The (100) surface of Sr3Cr2O8 [C2] (12.9 Å film) was studied in DFT-HSE06 (remark: doubtful: the run may have ended in a false, metastable or unconverged electronic or spin state), where its density of electronic states g(E) within roughly 0.2 eV on either side of the Fermi level equals 0.162 states/eV per atom, its spin polarization near the Fermi level equals 100 % and its maximum local spin moment equals 1.313 μB. Cu6Ag4ZnCd [Amm2] was studied in DFT-r2SCAN, where its cell volume per atom equals 14.4 A^3/atom. Within DFT-r2SCAN, Sn substituting for Sb in In6P2As3Sb [P-4m2] (1 in 4) is found to have an a-axis length of 4.308 Å, a c-axis length of 18.50 Å, a ⟨d⟩ from the doped site to its 4 NNs of 2.788 Å and a ΔV_atom/V_atom of 0.076 %. Within HSE03, a S substitutional on N (5-fold site) in BaCaCoN2 [C2/m] (8.33% S substitution) is found to have a total magnetization of the cell of 11 μB and a maximum local spin moment of 1.795 μB. Within DFT-HSE06, wolframite-type gallium niobate is found to have an a-axis length of 4.602 Å, a lattice parameter b of 5.570 Å and a c-axis length of 4.940 Å. Within N12, a neutral Pd-site vacancy (4-fold site) in ScPd7P2 [I4/mmm] (30-atom host supercell) is found to have a density of electronic states g(E) within roughly 0.4 eV on either side of the Fermi level of 0.398 states/eV per atom. Ba8ZnGa2 [C2/m] was studied in DFT-r2SCAN, where its ΘD (elastic) equals 128.2 K. In substituting for Zn in Zn2WO4 [C2/c] (1 in 8) was studied in SCAN+rVV10 (remark: doubtful: it includes the strain energy of another functional's geometry), where its substitution energy equals 0.52 eV.